Calculated properties

adsorbate-free (111) surface of CoSi₂ with Si/Co/Si as its top three atomic layers, surface Co atom (bonded to 7 Si, and to Al of the adsorbate; 0.6 Å below the adsorbate-free surface's top heavy atom; one of 2 alike) beside reacted AlHMe2 (split into CH3Al (on Co and Si), H (on Co and Si) and CH3 (on Si)), coverage = 0.91/nm2; RPBE ΔSCF on r²SCAN+rVV10 geometries (remark: its lab check passed, but had no case like this; its calibration, in a metal, may not carry over; other products may be lower); core-level Co 2p3/2 binding energy (from the Fermi level, calibrated to one measured line): 778.34 eV
bare Co(0001), surface Co atom (bonded to 9 Co, and to O of the adsorbate; 0.1 Å above the adsorbate-free surface's top heavy atom; one of 4 alike) beside intact adsorbed MoO2Cl2, coverage 1.19 per nm²; PBEsol ΔSCF on r²SCAN+rVV10 geometries (remark: its lab check passed, but had no case like this; partly dissociated, with a bond stretched by over 18%; its calibration, in a metal, may not carry over; at best metastable, as a reacted form is lower; about the mean of a spin-split line); core-level Co 2p3/2 binding energy (from the Fermi level, calibrated to one measured line): 778.17 eV